orthorhombic HfIrZr(131) slab [Fmmm, No. 69] / r²SCAN / work function 4.0 eV
tetragonal Au2Ge2Nd [I4/mmm, No. 139] / r²SCAN (remark: 4f moments left out) / net magnetic moment 0.0 μB/atom
MoSeS [P-3m1], (0001) surface / r²SCAN+rVV10 / ionization energy 4.9 eV
tetragonal As4BeCdGe2 [I-4, No. 82] / an optimally tuned hybrid (PBE-based, with a spin-orbit correction) / calculated excess of the least direct gap over the band gap, by the optimally tuned hybrid 0.09 eV